compound	space group	functional	formation energy [eV per atom]
trigonal InAl3P2As2	P3m1	DFT (r2SCAN)	-0.58